Calculated properties

LDA predicts that PoGa2Se4 (I4/m) has a ΔH_f of -0.44 eV per atom.
HSE06 gives a gallium dopant on a cadmium site (Ga_Cd) in orthorhombic CdPb3SeTe3 (Pmmm) (1 out of 4) a computed energy separation between the highest filled and lowest empty states of 0.000 eV.
HSE06 predicts that the (110) tetragonal Hf2NiTa surface (P4/mmm) (8.8 Å thick film) has a computed band-gap energy of 0.00 eV.
r²SCAN+rVV10 predicts that a tungsten dopant on a molybdenum site (W_Mo) in hexagonal ordered MoAs0.5P0.5 (P-6m2) (1 out of 18) (remark: doubtful: it includes the strain energy of another functional's geometry) has an energy of substitution of 0.63 eV.